PBE gives ScInAl2O6 (R3) a calculated electronic band gap of 3.49 eV.
rev-vdW-DF2 gives a sheet of Bi2S3 (R-3m, no. 166) (2L) a CBM depth below vacuum of 5.54 eV.
PBEsol predicts that a (001) slab of jervisite (ScNaSi2O6) (5.1 Å thick) has a surface energy of 1.35 J/m2.
r2SCAN predicts that neutral antisite nickel on the rhodium sublattice (Ni_{Rh}) in Al2NiRh (P4/mmm, no. 123) (supercell size: 32 atoms, reference: pure elements) (remark: doubtful: it includes the strain energy of another functional's geometry) has an E_form of 1.01 eV.
PBEsol predicts that gallium substituting for cadmium (Ga_{Cd}) (next to 1 S and 3 Se) in ordered CdS0.5Se0.5 (P3m1, no. 156) (with 6.25% gallium) has a cell length a of 4.214 angstrom, a lattice parameter c of 13.76 angstrom, an average distance from the dopant site to its 4 nearest neighbors of 2.447 angstrom and a change in cell volume per atom of -0.167 %.
LDA gives a neutral vacancy on the ruthenium sublattice (V_{Ru}) in cubic Laves phase Ru2La (24-atom cell, Ru-rich growth conditions) an E_form of 1.06 eV.
BLYP predicts that the (100) surface of ScSnSe2I (I-4m2) (9.0 Å film) has a CBM depth below vacuum of 3.95 eV.
MEAM (force field) gives Mn2Fe2Co (Cm) a volume per atom of 11.8 A^3/atom.